DFT results

## amorphous indium-gallium oxide (1:5 In:Ga), Ga atom (bonded to 4 O; 2.61 Å from the defect) at an O vacancy (charge 0; the missing O was bonded to 1 In and 2 Ga; nearest metals Ga at 1.4 Å, In at 1.7 Å, Ga at 2.6 Å, Ga at 3.5 Å and Ga at 3.5 Å)
DFT (r2SCAN) results
remark: such values missed their lab check; a learned potential made the glass; includes a lasting rearrangement of the glass
quadrupole coupling C_Q of ⁷¹Ga: -17.0 MHz
field-gradient asymmetry η: 0.53

## amorphous gallium-zinc oxide (2:1 Ga:Zn), Ga atom (bonded to 4 O; 2.96 Å from the defect) at interstitial H (charge -1; as a hydroxyl; nearest metals Ga at 2.4 Å, Zn at 2.7 Å, Ga at 2.8 Å, Ga at 3.0 Å and Ga at 3.0 Å)
HSE06 on r2SCAN geometries results
remark: such values missed their lab check; a learned potential made the glass; metals trap two of the electrons
quadrupole coupling C_Q of ⁷¹Ga: 11.5 MHz